Calculated properties

Task: estimate the r2SCAN+rVV10 result for the tetragonal (P42/nmc) phase of Hf₀.₅Zr₀.₅O₂ doped with Fe on 18.8% of cation sites, with 4.69% of the O sites vacant for charge compensation (0 GPa, Hf₁₃Zr₁₃Fe₆O₆₁ quasirandom supercell, single configuration) (remark: the tetragonal cell is distorted, and is tetragonal only on average).
Answer: Q_Bader(Fe), mean 1.86 e, Q_Bader(Hf), mean 2.73 e, Q_Bader(Zr), mean 2.68 e and Q_Bader(O), mean -1.33 e

Q: What does r2SCAN+rVV10 give for monoclinic (P21/c) ZrO2 with Fe on 6.25% of the cation sites and compensating vacancies on 1.56% of the O sites (stress-free, one quasi-random Zr30Fe2O63 cell)?
A: The Q_Bader(Fe), mean is 1.86 e, the Q_Bader(Zr), mean is 2.68 e and the Q_Bader(O), mean is -1.33 e.